Compound	Space group	Theory	Formation energy [eV per atom]	experimental value
tetragonal dimanganese silicate (Mn2SiO4)	I-42d, No. 122	r²SCAN	-2.4	Mn2SiO4 (Pnma): formation enthalpy -1730.5 kJ/mol (298 K)